Calculated properties

CuCo2Ru in Cm, (100) biaxial strain, ε = +1.5%; DFT-PBE; average volume per atom: 12.3 A^3/atom
AlB3As4 in P-43m, (001) biaxial strain, ε = -1.5%; MACE-MPA-0 (machine-learned potential); average volume per atom: 15.8 A^3/atom